PBEsol+DMFT predicts that Sr substituting for La in NaLa2RuO6 in P21/c (1 in 8) (remark: not the ground state) has a highest long-lived on-site d-electron moment in the paramagnetic (PM) phase of 2.166 μ_B and a maximum equal-time d-shell moment of 2.542 μ_B. optPBE-vdW predicts that LaSnSe in I4/mmm has a near-Fermi-level density of states (DOS, window half-width ≈ 0.4 eV) of 0.514 states/eV per atom. DFT-LDA predicts that CsRbIrClBr5 in Imm2 (remark: doubtful: it includes the strain energy of another functional's geometry) has a Cs2IrClBr5–Rb2IrClBr5 mixing energy (I4mm endmembers as reference) of 2.358 meV per atom. DFT (r2SCAN) predicts that a neutral vacant hafnium site (Va_Hf) in MgHf2C in P6_3/mmc (supercell size: 32 atoms) has an average outward relaxation of the first-neighbor shell around the defect of 0.102 angstrom and a maximum displacement of a host atom from its unrelaxed position of 0.124 angstrom. DFT (PBEsol) predicts that Ga2AlNP2 (100) in I-4m2 (3.6 Å slab) has a CBM depth below vacuum of 4.1 eV. DFT (r2SCAN) predicts that Zn8In8PO19 in R3m has a unit-cell parameter a of 6.912 angstrom and a c-axis lattice parameter of 34.76 angstrom. PET-OMAD-S (machine-learned potential) gives Au2Cu13 in P-1 a cell volume per atom of 12 A^3/atom. OFR2 gives SrCaF2 in R-3m (remark: doubtful: the average over energy may be far from the value at the Fermi level itself, and can even change the other way) a near-Fermi-level density of states (DOS, window half-width ≈ 0.4 eV) of 0.311 states/eV per atom. HISS gives BaCa2P2 (10-11) in P-3m1 (3.6 Å slab) a computed direct gap E_g,dir of 2.266 eV. DFT (r2SCAN) gives In4GaAs5 in I4/m a near-Fermi-level density of states (DOS, window half-width ≈ 0.4 eV) of 0.482 states/eV per atom. MS1 gives a thin film exposing the (11-20) face of BaGeAs (thickness ~9 Å, Sb replacing the outermost As atoms) a near-Fermi-level density of states (DOS, window half-width ≈ 0.2 eV) of 0.371 states/eV per atom. BEEF-vdW predicts that a neutral gold interstitial (Au_i) in Au12AgZn3 in P4/mmm (32-atom simulation cell, with respect to the elemental phases) (remark: doubtful: it includes the strain energy of another functional's geometry) has an E_f of 3.8 eV.